Calculated properties

Compound  Symmetry  Theory  Result
tetragonal Al3MoSc4  I4/mmm, tetragonal  r2SCAN  Mo quadrupolar coupling constant C_Q (absolute value) 1.04 MHz; highest NQR transition frequency for Mo 0.311 MHz
monoclinic BiCsGeS4  P21/c, monoclinic  r2SCAN+rVV10  average Bader charge of Cs 0.84 e; average Bader charge of Bi 1.42 e; average Bader charge of Ge 1.41 e; average Bader charge of S -0.92 e
trigonal CaBa3Te2O9  P-3m1, trigonal  r2SCAN  incompressibility 116 GPa
ScVN2  R-3m  HSE06  calculated bandgap 1.04 eV
La2Pt3AgAl4  P-4m2  r2SCAN  average Bader charge of La 1.60 e; average Bader charge of Pt -2.91 e; average Bader charge of Ag -1.10 e; average Bader charge of Al 1.66 e
tetragonal AuCaSr2Ba  P4/mmm, tetragonal  r2SCAN  interband imaginary permittivity ε″ at 0.5 eV 44; interband imaginary permittivity ε″ at 0.75 eV 43; interband imaginary permittivity ε″ at 1 eV 25; interband imaginary permittivity ε″ at 1.25 eV 16; interband imaginary permittivity ε″ at 1.5 eV 12; interband imaginary permittivity ε″ at 2 eV 8.8
cubic ZnZr7  Fm-3m, cubic  r2SCAN  average Bader charge of Zr 0.15 e; average Bader charge of Zn -1.04 e
orthorhombic BaLiK2Br5  Cmc21, orthorhombic  r2SCAN+rVV10  shortest Li–Br bond length 2.48 Å; shortest K–Br bond length 3.20 Å; shortest Ba–Br bond length 3.26 Å
tetragonal MgLaCa  P4/nmm, tetragonal  r2SCAN  real permittivity ε′ at 633 nm -12; absorptive part ε_2 of the complex permittivity for 633 nm light 14
tetragonal PuBaKO4  I4mm, tetragonal  r2SCAN+U  formation energy from the elements -2.88 eV per atom
trigonal Ga2ZnPt2Y  P-3m1, trigonal  r2SCAN  calculated bandgap 0.00 eV
orthorhombic TiHfMg  Cmcm, orthorhombic  r2SCAN  reflectivity at 450 nm 58 %; reflectivity at 550 nm 63 %; reflectivity at 633 nm 64 %; reflectivity at 650 nm 63 %